First-principles data

- Sr2FeO3S (No. 129): r²SCAN field gradient Vzz (Fe) -1.63 ×10²¹ V/m², field gradient's asymmetry (Fe) 0.00, field gradient Vzz (S) 13.9 ×10²¹ V/m², field gradient's asymmetry (S) 0.00, quadrupole coupling size (S) 23.4 MHz, highest NQR line (S) 11.7 MHz
- Ba2Ag6ZnGa (No. 166): r²SCAN field gradient Vzz (Zn) -5.38 ×10²¹ V/m², field gradient's asymmetry (Zn) 0.00, quadrupole coupling size (Zn) 15.9 MHz, highest NQR line (Zn) 4.76 MHz, field gradient Vzz (Ga) 4.15 ×10²¹ V/m², field gradient's asymmetry (Ga) 0.00
- Y2PtSb (No. 38): r2SCAN+rVV10 field gradient Vzz (Sb) -9.85 ×10²¹ V/m², field gradient's asymmetry (Sb) 0.34, quadrupole coupling size (Sb) 129 MHz, highest NQR line (Sb) 37.9 MHz
- BaHfSi3O9 (No. 188): r²SCAN field gradient Vzz (Ba) 14.0 ×10²¹ V/m², field gradient's asymmetry (Ba) 0.00, quadrupole coupling size (Ba) 79.9 MHz, highest NQR line (Ba) 39.9 MHz, field gradient Vzz (Hf) 0.044 ×10²¹ V/m², field gradient's asymmetry (Hf) 0.00
- Na3LiH4 (No. 65): r²SCAN field gradient Vzz (Li) 0.036 ×10²¹ V/m², field gradient's asymmetry (Li) 0.15, quadrupole coupling size (Li) 0.035 MHz, highest NQR line (Li) 0.018 MHz
- Ca2RuIrGe2 (Ibam): r²SCAN field gradient Vzz (Ca) -1.18 ×10²¹ V/m², field gradient's asymmetry (Ca) 0.03, quadrupole coupling size (Ca) 1.17 MHz, highest NQR line (Ca) 0.250 MHz, field gradient Vzz (Ru) 7.00 ×10²¹ V/m², field gradient's asymmetry (Ru) 0.80
- AgBiOSe (No. 29): r²SCAN field gradient Vzz (O) -1.35 ×10²¹ V/m², field gradient's asymmetry (O) 0.53, quadrupole coupling size (O) 0.835 MHz, highest NQR line (O) 0.239 MHz, field gradient Vzz (Se) 12.4 ×10²¹ V/m², field gradient's asymmetry (Se) 0.30
- elemental sulfur (S) (No. 152): r2SCAN+rVV10 field gradient Vzz (S) -26.4 ×10²¹ V/m², field gradient's asymmetry (S) 0.53, quadrupole coupling size (S) 44.3 MHz, highest NQR line (S) 23.2 MHz
- ErPdCu4 (No. 216): r²SCAN field gradient Vzz (Er) 0.00 ×10²¹ V/m², field gradient Vzz (Pd) 0.00 ×10²¹ V/m², field gradient Vzz (Cu) -3.16 ×10²¹ V/m², field gradient's asymmetry (Cu) 0.00, quadrupole coupling size (Cu) 16.8 MHz, highest NQR line (Cu) 8.40 MHz
- Ba4Nb3VO12 (No. 229): r2SCAN+U field gradient Vzz (Ba) -2.01 ×10²¹ V/m², field gradient's asymmetry (Ba) 0.00, quadrupole coupling size (Ba) 11.5 MHz, highest NQR line (Ba) 5.74 MHz, field gradient Vzz (Nb) -9.61 ×10²¹ V/m², field gradient's asymmetry (Nb) 0.00
- Cs2ZnSn (Cmcm): r²SCAN field gradient Vzz (Cs) -3.21 ×10²¹ V/m², field gradient's asymmetry (Cs) 0.03, quadrupole coupling size (Cs) 0.266 MHz, highest NQR line (Cs) 0.057 MHz, field gradient Vzz (Zn) -13.0 ×10²¹ V/m², field gradient's asymmetry (Zn) 0.37
- Ba2BiTaS6 (No. 12): r2SCAN+rVV10 field gradient Vzz (Ba) -5.93 ×10²¹ V/m², field gradient's asymmetry (Ba) 0.75, quadrupole coupling size (Ba) 33.8 MHz, highest NQR line (Ba) 18.4 MHz, field gradient Vzz (Bi) -4.74 ×10²¹ V/m², field gradient's asymmetry (Bi) 0.26